DFT results

| Formula | System | Theory | Result |
|---|---|---|---|
| bare CoSi2(111) with the surface stacking sequence Si/Co/Si | reaction C4H9S* → C4H9* + S* at a full inhibitor layer of butanethiol (bound by BuSH → C4H9S* + H*; 3.6 per nm²), surface cell area 1.10 nm² | r2SCAN+rVV10 | Bader charge of the reacting Co atom at the transition state -1.14 e; Bader charge of the reacting C atom at the transition state -0.12 e; Bader charge of the reacting S atom at the transition state -0.87 e |
| (0001) surface of wurtzite CoO bearing 5.7 bridging OH groups per square nanometre, representing cobalt native oxide | reaction Ru(PhEt)(Et-chd) → C16H21Ru* + H* (by C-H scission, and then H2O leaves to the gas, taking the surface's OH with it; Ru(PhEt)(Et-chd) = (1-ethyl-1,4-cyclohexadiene)(ethylbenzene)ruthenium), surface cell area 1.40 nm² | r2SCAN+rVV10 | Bader charge of the reacting Co atom at the transition state 1.23 e; Bader charge of the reacting O atom at the transition state -1.22 e; Bader charge of the reacting C atom at the transition state -0.47 e; Bader charge of the reacting H atom at the transition state 0.45 e |
| clean Co(0001) surface | reaction Hf(OiPr)4 → C12H27HfO4* + H* (by C-H scission; Hf(OiPr)4 = tetraisopropoxohafnium), surface cell area 1.47 nm² | r2SCAN+rVV10 | Bader charge of the reacting Co atom at the transition state 0.05 e; Bader charge of the reacting C atom at the transition state 0.78 e; Bader charge of the reacting H atom at the transition state -0.27 e |